DFT results

the aqueous half-reaction [CrF2(H2O)4]⁺ + e⁻ ⇌ [CrF2(H2O)3] + H2O by r²SCAN-D4/SMD//B3LYP-D4 with 12 explicit outer waters (remark: the method's mean absolute error on like measurements is 0.30 V) → standard reduction potential on the SHE scale -0.99 V
aqueous half-reaction [CeCl(H2O)7]³⁺ + e⁻ ⇌ [CeCl(H2O)7]²⁺ by LC-ωPBE-D3(BJ)/SMD//B3LYP-D4 with no outer waters and a literature proton hydration energy (remark: the same calculation in ωB97M-V/SMD missed its lab check; the method's mean absolute error on like measurements is 0.44 V) → standard reduction potential on the SHE scale 2.98 V
aqueous half-reaction [MnO3(OH)] + H⁺ + e⁻ ⇌ [MnO2(OH)2] by LC-ωPBE-D3(BJ)/SMD//B3LYP-D4 with no outer waters (remark: the same calculation in ωB97M-V/SMD missed its lab check; the method's mean absolute error on like measurements is 0.44 V) → standard reduction potential on the SHE scale 1.96 V
aqueous half-reaction [Fe(NH3)(H2O)5]³⁺ + e⁻ ⇌ [Fe(NH3)(H2O)5]²⁺ by PBE0-D3(BJ)/SMD//B3LYP-D4 with no outer waters and a literature proton hydration energy (remark: the same calculation in ωB97M-V/SMD missed its lab check; the method's mean absolute error on like measurements is 0.38 V) → standard reduction potential on the SHE scale 1.51 V